1. monoclinic MnPt₃Ga₂ (C2/m, No. 12): r2SCAN D(E_F) with spin-orbit interaction 0.21 per eV per atom
2. rhombohedral Rb₄Hg₃F₁₂ (R-3m, No. 166): r2SCAN D(E_F) with spin-orbit interaction 0.27 per eV per atom
3. tetragonal Ta₄CuGe (P4/mcc, No. 124): r2SCAN D(E_F) with spin-orbit interaction 0.80 per eV per atom
4. tetragonal BaCu₂Sn₂ (I4/mmm, No. 139): r2SCAN D(E_F) with spin-orbit interaction 0.38 per eV per atom
5. Zr2PdPt5 (Pbam): r2SCAN D(E_F) with spin-orbit interaction 0.12 per eV per atom
6. tetragonal UPdPt₆ (P4/mmm, No. 123): r2SCAN D(E_F) with spin-orbit interaction 0.94 per eV per atom
7. HfTa5 (Cmmm): r2SCAN D(E_F) with spin-orbit interaction 1.30 per eV per atom, cohesive energy with SOC 7.19 eV per atom
8. orthorhombic MgPd₄Au (Cmmm, No. 65): r2SCAN D(E_F) with spin-orbit interaction 0.59 per eV per atom